1. TiVMn2S8 (space group P-1), P-1 order with 33% unlike pairs: rVV10 (remark: doubtful) net spin moment 0.39 Bohr magnetons per atom